Computed values

At the LDA level, a two-dimensional crystal of GeBiSbTe4 shows a calculated energy band gap of 0.26 eV.

At the r2SCAN-L level, S (Pm-3m, No. 221) (at 1.5 GPa) (remark: doubtful) shows an average electron speed at the Fermi level of 14.44 10⁵ m/s.

At the MACE-MPA-0+D3(BJ) (machine-learned potential) level, HfZr2Pt4Bi4 (Aem2, No. 39) shows a G_Hill of 38.15 GPa, an E_Hill of 102.6 GPa, a Γ-point frequency of the computational cell's topmost phonon branch of 191.4 cm-1, a total energy with respect to the I-42m-ordered phase of 7.971 meV atom⁻¹, a Poisson's ratio (Voigt–Reuss–Hill average) of 0.345 and a longitudinal sound speed in the polycrystalline material of 3.631 km s⁻¹.

At the HSE06 level, Ca2BiScS5 (Cmc21) (at 6 GPa) shows a calculated direct band gap of 2.816 eV.

According to PBEsol, Sc2CoNiO6 (P21/c, No. 14) (remark: doubtful: two programs disagree under PBEsol) has a density of electronic states g(E) within roughly 0.4 eV on either side of the Fermi level of 0.474 states/eV per atom.

According to TPSS, Cr4AgZnSe8 (F-43m, No. 216) has a density of electronic states g(E) within roughly 0.4 eV on either side of the Fermi level of 0.320 states/eV per atom, a spin polarization ratio near the Fermi energy of 61.54 % and a maximum spin magnetic moment on a single atom of 2.973 μB.

According to HSE06, Ba2SrZr2PbO9 (P-3m1) has a calculated direct band gap of 4.961 eV and a hole effective mass (harmonic mean over directions) of 1.200 m_e.

At the RS-DDH level, Rb2TeCl4Br2 (I4/mmm) (+0.8% uniaxial strain along [110]) shows a calculated energy band gap of 3.87 eV.

According to rev-vdW-DF2, Bi3Se4 (R-3m, No. 166) (at 0.5 GPa) has a calculated energy band gap of 0.00 eV.

At the BEEF-vdW level, Zr3Fe2Cu (Cmmm) (remark: doubtful: it includes the strain energy of another functional's geometry) shows a formation enthalpy of -0.17 eV per atom.

At the rVV10 level, TiFe2Sn (P4/mmm, No. 123) (remark: without LO-TO splitting) shows a highest Γ-point phonon frequency of 292 cm-1.

At the r2SCAN level, Ti2Ru (P-3m1, No. 164) shows a second-order elastic constant C13 of 132.9 GPa, a second-order elastic constant C33 of 246.5 GPa, a second-order elastic constant C44 of 90.22 GPa, a maximum spin magnetic moment on a single atom of 1.286 μB, a Poisson's ratio (Voigt–Reuss–Hill average) of 0.312 and a longitudinal sound speed in the polycrystalline material of 6.199 km s⁻¹.

According to r2SCAN+D3(BJ), C8H6I4 (P-1, No. 2) (at 6 GPa) has a cell parameter a of 3.978 angstrom, a lattice parameter b of 7.277 angstrom, a lattice parameter c of 8.692 angstrom, a density of 4.257 g/cc, a mean distance to the closest neighbouring atom of 1.381 angstrom and a minimum first-shell distance around H of 1.080 angstrom.

According to PET-OMat-S (machine-learned potential), AlB6Sb7 (R3, No. 146) has a formation enthalpy of 0.38 eV per atom.

According to LDA, Zr3S2Se2Te2 (P3m1, No. 156) (P3m1-type order, 33% pairs of dissimilar atoms) has a density of electronic states g(E) within roughly 0.4 eV on either side of the Fermi level of 0.297 states/eV per atom.

According to r2SCAN, Co5O8 (F-43m) has a magnetic moment per atom of 0.38 μB/atom.